DFT results

Task: estimate the HSE06 on r²SCAN geometries result for a Zn atom (bonded to 4 O; 2.58 Å from the defect) at interstitial H (charge +1; as a hydroxyl; nearest metals Zn at 2.4 Å, Zn at 2.4 Å, Zn at 2.5 Å, Zn at 2.6 Å and Zn at 2.8 Å) in a-Ga-Zn-O (cation ratio Ga:Zn = 1:5) (remark: such values missed their lab check; a learned potential made the glass; includes a lasting rearrangement of the glass).
Answer: C_Q(⁶⁷Zn) -17.5 MHz

Q: What does r2SCAN give for a Zn atom (bonded to 4 O; 3.23 Å from the defect) at interstitial H (charge -1; as a hydroxyl; nearest metals Zn at 2.5 Å, Zn at 2.5 Å, In at 2.7 Å, In at 2.9 Å and Zn at 3.0 Å) in amorphous In-Zn oxide (In:Zn = 1:2) (remark: such values missed their lab check; a learned potential made the glass; it may ionize in a larger cell; metals trap two of the electrons, and in HSE06 such forms are almost never as stable as charge +1; includes a lasting rearrangement of the glass)?
A: The C_Q(⁶⁷Zn) is -30.7 MHz and the asymmetry ηQ of the quadrupole coupling tensor is 0.59.